{"compound": "interface of Si0.5Ge0.5 grown on (110) silicon", "method": "DFT-HSE06", "remark": "the alloy is an ordered stand-in", "valence band offset (Si0.5Ge0.5 less Si) [eV]": 0.43, "conduction band offset (Si0.5Ge0.5 less Si) [eV]": -0.05}